Computed values

[r2SCAN+rVV10] LaOS (space group Cmce, orthorhombic): modulus of elasticity in shear = 44 GPa, modulus of elasticity = 115 GPa
[r²SCAN] In2BiTe (space group P-3m1): formation energy = -0.23 eV/atom
[HSE06+D3] CaGeI4 (space group C2/m, monoclinic): formation energy = -1.07 eV/atom
[r2SCAN+U] CoRh2O4 (space group Fd-3m, cubic): D_calc = 7.04 g/cm³, formation energy with respect to competing phases = -44 meV/atom
[r2SCAN+U] CeMn2Ge4O12 (space group P4/nbm, tetragonal), Co in an interstitial position (Co_i) (remark: may include the filling of a band): E_b of one added Co atom = -0.33 eV
[r2SCAN+rVV10] BiIn3Te2 (space group I4/mmm, tetragonal), N in an interstitial position (N_i): E_b of one added N atom = -1.44 eV, effective volume of one added nitrogen atom = 12.7 Å^3, ΔM_tot of the cell on adding one N atom = 0.00 μ_B
[r²SCAN] La5Pb3 (space group P63/mcm, hexagonal): modulus of elasticity in shear = 25 GPa, modulus of elasticity = 64 GPa
[r²SCAN] CaY2S4 (space group Pnma): modulus of elasticity in shear = 29 GPa, modulus of elasticity = 74 GPa
[an independent-particle absorption spectrum (r2SCAN, shifted to G0W0's gap)] beta-TaON (space group P21/c, monoclinic), gap: G0W0, wavelength: 589, thickness: 500: computed absorption onset relative to the band gap = 0.30 eV, optical constant n at 589 nm = 2.84, optical anisotropy Δn (589 nm) = 0.250
[r2SCAN+U] Ba16Mn7TiO32 (space group C2/m, monoclinic): formation energy = -2.71 eV/atom
[r²SCAN] Ti2Ni3Si (space group P63/mmc), (10-10) surface: E_surf = 2.46 J/m^2
[r²SCAN] PrMo6S8 (space group R-3, rhombohedral): D_calc = 5.77 g/cm³, formation energy with respect to competing phases = -52 meV/atom, DOS(E_F) = 0.40 per eV per atom
[r²SCAN] Ba8Bi15PO48 (space group P312): V/N = 17.1 Å³/atom
[r²SCAN] MnPdTe4 (space group C2/m) (remark: the magnetic order is undecided): largest atomic magnetic moment = 3.71 μ_B, saturation magnetization = 0.00 T, modulus of the electron spin polarization P(E_F) = 0.00 %, E(lowest non-FM order) − E(FM) = -2 meV per magnetic atom
[r²SCAN] (11-20)-oriented Pd3Au2Bi surface (space group P-3m1, trigonal): OH adsorption energy using the regularized-restored SCAN (r²SCAN) functional = 0.79 eV
[r²SCAN] (201)-oriented Tm2Cu2Hg surface (space group P4/mbm, tetragonal): vacuum work function = 3.64 eV